First-principles data

With RPBE-D3//r2SCAN+rVV10, we obtain for SiMe3Cl adsorbed on bare amorphous InGaZnO4 (coverage 0.86 per nm², reacted: split into SiC3H9 (on O) and Cl (on Zn), 1 Si-Cl bond opened) (remark: not checked against measurements; one small patch, and a learned potential made the glass; other products may be lower) a reactive adsorption energy from the gas (negative if exothermic) of -2.27 eV.

Calculations on the band of the wag of NH2 bonded to Al and Hf (mixed with the twist of NH2 bonded to Al and Hf; one mode per cell) at the reacting site after the step N-H* + HfCl4 → N-HfCl3* + HCl on AlN(10-10) with NH2 and H coadsorbed one per site on all first-layer Al and N atoms respectively (0.9 nm² cell) with PBEsol (remark: the product may have lower forms) yield a harmonic wavenumber of 853 cm-1.